Bi$_{3}$Ga$_{5}$O$_{12}$ (space group Ia$\bar{3}$d), silver in an interstitial position (Ag$_\text{i}$); the study of a defect (r2SCAN, against HSE06's band edges); mid-gap defect formation energy in the most favourable chemical-potential limit 4.35 eV; formation energy of the interstitial with the Fermi level at midgap, referenced to the pure element 4.35 eV
Cr6Ni16Si7 (space group Fm-3m); r2SCAN; cell volume per atom 12 A^3/atom
Al$_{27}$BiP$_{26}$ (space group F$\bar{4}$3m); B3LYP; cell volume per atom 21 A^3/atom
LiNbO3-type ZnSnO3 (space group R3c), temperature: 300, carriers: electrons, doping: 19; AMSET in r2SCAN with spin-orbit coupling; electron mobility at 300 K (AMSET) 194 cm²/(V s); AMSET-predicted Seebeck coefficient α at 300 K for 10¹⁹ cm⁻³ electron doping -103 μV K⁻¹; maximum n-type power factor at 300 K (AMSET) 3.2 μW/(cm K²); vs observed: ZnSnO3 (phase not stated): electron mobility = 15 cm²/(V s) (film, 1e+20 carriers per cm³, Hall mobility, approximate value)
Ca3RhGa3 (space group Cmcm); r2SCAN; magnetic moment 0.0 μB per atom
Mg7Hg8ZnO16 (space group C2/m); r2SCANh; magnetic moment 0.0 μB per atom
Li8NbO6 (space group P-1); r2SCAN; modulus of rigidity (G) 67 GPa; Young's modulus 166 GPa
PdAg$_{2}$Se(110) surface (space group Cmcm); RPBE; *CO adsorption energy ΔE from RPBE -0.11 eV; *COOH adsorption energy ΔE from RPBE 0.50 eV; CO adsorption energy minus COOH adsorption energy using the RPBE functional -0.61 eV
Cu$_{4}$GeS$_{4}$ (space group P2$_{1}$/c); HSE06; theoretical E$_{g}$ (direct) 1.74 eV; theoretical electronic band gap E$_{g}$ with SOC included 1.72 eV; crystallographic density D$_{x}$ 4.64 g/cc; formation energy with respect to competing phases 6 meV/atom; vs observed: density = 4.789 g/cm³ (single crystal, calculated from X-ray cell)
ordered Hg$_{0.5}$Cd$_{0.5}$Se (space group P$\bar{4}$2$_{1}$m); r2SCAN+rVV10; bulk modulus B 36 GPa
Na$_{2}$PtH$_{2}$F$_{8}$(100) surface (space group C2/m); r2SCAN; E$_{vac}$ − E$_{VBM}$ 7.7 eV
CoAl31Bi16Sb16 (space group C2); r2SCAN+rVV10; modulus of rigidity (G) 24 GPa; Young's modulus 63 GPa
CuAuIn$_{2}$Te$_{2}$Se$_{2}$ (space group C2); HSE06; theoretical E$_{g}$ 0.3 eV
Sc5HfN4 (space group C2/m), (100) surface; r2SCAN; specific surface energy 1.2 J m-2
CrB-type NbB; r2SCAN; Wulff shape elongation 1.02; flatness of the equilibrium crystal shape 1.06; Wulff area fraction of the main facet family 38.7 %; average surface energy γ$_{avg}$ of the Wulff particle 3.31 J m-2; E$_{form}$ (5 nm NP) -0.552 eV atom⁻¹; sphericity of the Wulff shape 0.95
IrGe (space group Pnma), helium in an interstitial position (He$_\text{i}$); r2SCAN; change in total magnetization of the cell upon insertion of one He atom 0.00 Bohr magnetons
BeSnP2 (space group I-42d), Sb on Sn's site; the study of a defect (r2SCAN, against HSE06's band edges); mid-gap defect formation energy in the most favourable chemical-potential limit 1.15 eV
Hf$_{3}$Pd$_{2}$In$_{3}$(10$\bar{1}$0) surface (space group P$\bar{6}$2m); PET-MAD, on structures that it relaxed and DFT didn't (remark: on (10−10), C next to Hf and In, O to Hf); MLIP activation barrier E$_{a}$ for dissociation of adsorbed CO at MLIP-optimized geometries 1.61 eV; transition-state energy for CO dissociation (MLIP energies and geometries) -1.18 eV
FeSn$_{23}$Ge$_{8}$Te$_{32}$ (space group Cm); r2SCAN+rVV10; maximum local magnetic moment 3.41 Bohr magnetons; μ_0M_s 0.00 T; energy gain of the FM state over the most stable alternative spin configuration -10 meV per magnetic atom
L10 PtCd; r2SCAN; cell volume per atom 17 A^3/atom
Cd$_{2}$Ge$_{2}$As$_{3}$P(210) surface (space group C2); r2SCAN; specific surface energy 0.6 J m-2
Na2CS3 (space group C2/c); HSE06; cell volume per atom 22 A^3/atom
TiMoC$_{2}$ (space group R$\bar{3}$m); r2SCAN+rVV10; crystallographic density D$_{x}$ 6.89 g/cc; formation energy with respect to competing phases 110 meV/atom; cohesive energy 7.13 eV atom⁻¹; density of states at the Fermi level 0.31 per eV per atom
La3NiPt (space group P21/m); r2SCAN; formation energy per atom -0.6 eV atom⁻¹